Simulation summary

Within rev-vdW-DF2//r²SCAN+rVV10, the etch step (*O)3Si(OCH3) + HF(g) + NH3(g) → (*O)2SiF(OCH3) + *OH + NH3(g) (HF breaking the Si-O back bond, with NH3 as the proton's relay) on α-cristobalite SiO₂(101) with 4.9 OCH₃ per 100 Å² (lateral cell size: 1.63 nm²) (remark: not checked against measurements) is found to have a ΔE_ads of the co-adsorbed reactant pair (negative if favorable) of -1.07 eV, a reaction energy ΔEr (free reactants → free products) of 0.48 eV, a ΔE_rxn (separated reactants → separated products, best site found) of -0.34 eV and a reaction energy from separated reactants to adsorbed products of -0.08 eV.